HAlS2 [Pnma] was studied in DFT-PBE (remark: doubtful: it relaxed to a cell whose proportions differ from the given one's by over 8%), where its average volume per atom equals 18.0 Å³ per atom.
Within DFT-PBE, monoclinic YNbO$_{4}$ [P2/c, No. 13] (relaxed from the Pc structure) is found to have a relative energy vs. the P2/c polymorph of 0.00 meV per atom.
tetragonal TiNbRu$_{2}$ [P4/mmm, No. 123] (+2.4% [110]/[001] shear strain) was studied in DFT-PBE, where its ⟨d$_{NN}$⟩ equals 2.652 angstrom, its minimum first-shell distance around Ru equals 2.630 angstrom and its distance from Ru to its farthest first-shell neighbor equals 3.350 angstrom.
A freestanding sheet of GeSb$_{2}$Se$_{2}$Te$_{2}$ (uniaxial Δa/a$_{0}$ = +0.75%, with a the shortest lattice vector) was studied in rVV10, where its strain energy per atom equals 0.276 meV per atom and its σ$_{2D}$ (uniaxial, tensile positive) equals 0.546 N/m.
Within DFT (LDA), WMoO6 [Pm] (-2% biaxial strain in the (001) plane) (remark: doubtful) is found to have a directionally averaged hole effective mass (harmonic mean) of 1.597 m_e.
rhombohedral Au$_{3}$NbSe$_{3}$S [R3m, No. 160] was studied in RPBE, where its computed lowest direct band-gap energy E$_{dir}$ equals 1.104 eV.
rhombohedral PbSnTe$_{2}$ [R$\bar{3}$m, No. 166] was studied in DFT (r2SCAN), where its computed bandgap equals 0.60 eV.
Within DFT-PBEsol, a freestanding sheet of CrSbS$_{3}$ (in-plane ε$_{xx}$ = ε$_{yy}$ = +1.2%) is found to have a total magnetic moment per atom of 0.60 μ_B/atom.